rhombohedral ordered CdSe0.75Te0.25 in R-3m, no. 166 | TPSS (remark: doubtful: it includes the strain energy of another functional's geometry) | formation energy per atom -0.44 eV atom⁻¹
Cr7SbO12 in Cm | PBE+U | formation energy per atom -2.11 eV atom⁻¹
triclinic MgGe2O5 in P-1, no. 2 | DFT-LDA (remark: doubtful: it includes the strain energy of another functional's geometry) | formation energy per atom -2.29 eV atom⁻¹
rocksalt zinc(II) oxide | r2SCAN meta-GGA | formation energy per atom -1.56 eV atom⁻¹ [expt.: ZnO (zincite, P63mc): formation enthalpy = -83.7 kcal/mol, or -1.81 eV/atom (298 K)]
monoclinic ordered Hf0.5Ti0.5Si0.5Ge0.5 in Pm, no. 6 | SevenNet-0 (machine-learned potential) | formation energy per atom -0.72 eV atom⁻¹
hexagonal ordered Si0.5Ge0.5 in P63/mmc, no. 194 | DFT (PBEsol) | formation energy per atom 0.28 eV atom⁻¹
hexagonal strontium digallide in P6/mmm, no. 191 | rSCAN (remark: doubtful: it includes the strain energy of another functional's geometry) | formation energy per atom -0.58 eV atom⁻¹
mu-Ta7Fe6 | WC (remark: doubtful: it includes the strain energy of another functional's geometry) | formation energy per atom -0.22 eV atom⁻¹
rhombohedral LuGa2AlO6 in R3, no. 146 | optB88-vdW | formation energy per atom -2.74 eV atom⁻¹
trigonal SnPb2SeTe2 in P-3m1, no. 164 | PET-OMat-S (machine-learned potential) | formation energy per atom -0.42 eV atom⁻¹
HfSi5Ge6 in Cm | r2SCAN meta-GGA (remark: doubtful: it includes the strain energy of another functional's geometry) | formation energy per atom 0.16 eV atom⁻¹
tetragonal Sr2CaRu3O9 in P4/mmm, no. 123 | SevenNet-l3i5 (machine-learned potential) | formation energy per atom -1.70 eV atom⁻¹
tetragonal Ti5C2N3 in I4/mmm, no. 139 | MACE-MPA-0 (machine-learned potential) | formation energy per atom -1.44 eV atom⁻¹
WVO4 in P-6m2 | PBE+D3(BJ) | formation energy per atom -1.98 eV atom⁻¹
tausonite (strontium titanium oxide) | optB88-vdW | formation energy per atom -3.64 eV atom⁻¹ [expt.: formation enthalpy = -1684 kJ/mol, or -3.491 eV/atom (cubic)]
WReSSe3, free-standing 2D crystal | r2SCAN meta-GGA (remark: doubtful: it includes the strain energy of another functional's geometry) | formation energy per atom -0.42 eV atom⁻¹
orthorhombic ordered Ta0.5Nb0.5TiSi4 in Amm2, no. 38 | DFT (PBEsol) | formation energy per atom -0.55 eV atom⁻¹
orthorhombic ordered Ba0.5Sr0.5RuO3 in Imm2, no. 44 | TPSS (remark: doubtful: it includes the strain energy of another functional's geometry) | formation energy per atom -1.80 eV atom⁻¹
YV3ZnO8 in Cc | PBE+U | formation energy per atom -2.69 eV atom⁻¹
HfNb3O8 in Pmmm | DFT (PBEsol) | formation energy per atom -2.78 eV atom⁻¹
RuRh2Ni3Al6 in Pmm2 | SevenNet-0 (machine-learned potential) | formation energy per atom -0.83 eV atom⁻¹
CrMnTe2 in Imm2 | r2SCAN meta-GGA (remark: doubtful: it includes the strain energy of another functional's geometry) | formation energy per atom -0.39 eV atom⁻¹
hexagonal WReS2Se2 in P-6m2, no. 187 | r2SCAN+D3(BJ) | formation energy per atom -0.54 eV atom⁻¹
orthorhombic Pr2Ni8As in Amm2, no. 38 | DFT (PBE) | formation energy per atom -0.39 eV atom⁻¹